First-principles data

TaCu3Po3Se in R3m, (10-11) surface; r2SCAN meta-GGA; surface energy σ 0.37 J/m^2
Al2ZnGeSb4 in P-42m, (111) surface; r²SCAN+rVV10; surface energy σ 0.81 J/m^2
Cu27Se16 in Pm, (10-1) surface; r2SCAN meta-GGA (remark: perhaps lowered by a distortion); surface energy σ 0.24 J/m^2
ordered Hf2IrPdSnSb0.5As0.5 in C2, (100) surface; r2SCAN meta-GGA (remark: may be polar); surface energy σ 1.92 J/m^2
AlZr2Sc in I4/mmm, (100) surface; r2SCAN meta-GGA; surface energy σ 1.54 J/m^2
Si3AsH6 in P-3, (0001) surface; r2SCAN meta-GGA; surface energy σ 0.01 J/m^2
Be5Sb2Te4 in I41/amd, (103) surface; r2SCAN meta-GGA (remark: may be polar); surface energy σ 0.56 J/m^2
ZnCa2O3 in Cmc21, (110) surface; r2SCAN meta-GGA; surface energy σ 0.90 J/m^2
Ti16PtPb7O40 in Amm2, (011) surface; r2SCAN meta-GGA; surface energy σ 0.53 J/m^2
ZrZn6Ba6S14 in I4/mcm, (110) surface; r2SCAN meta-GGA; surface energy σ 0.57 J/m^2
Ti3ScN4 in Cmmm, (201) surface; r2SCAN meta-GGA; surface energy σ 1.46 J/m^2
Tl2SiO5 in Pnnm, (101) surface; r2SCAN meta-GGA; surface energy σ 0.58 J/m^2
Ru4InPb3O14 in C2, (111) surface; r2SCAN meta-GGA; surface energy σ 1.06 J/m^2
Mg7PbAg16Ge8Se32 in P1, (10-1) surface; r2SCAN meta-GGA; surface energy σ 0.38 J/m^2
PaYSr2O6 in P21/c, (010) surface; r2SCAN meta-GGA; surface energy σ 1.20 J/m^2
ZnTiN2 in P3m1, (01-12) surface; r2SCAN meta-GGA; surface energy σ 1.40 J/m^2